{"compound": "MgZnSe2", "space_group": "P3m1", "system": "+2% biaxial strain in (0001), no Poisson relaxation", "method": "DFT (LDA)", "reciprocal of the direction-averaged inverse hole effective mass [mₑ]": 0.351}
{"compound": "Li2ZrN2 (lithium zirconium nitride)", "space_group": "P-3m1", "system": "under biaxial strain of +1.6% in the (0001) plane", "method": "DFT-r2SCAN", "reciprocal of the direction-averaged inverse hole effective mass [mₑ]": 0.515, "elastic strain energy [meV atom⁻¹]": 6.362, "mean in-plane stress σ∥ (positive = tensile) [GPa]": 6.377}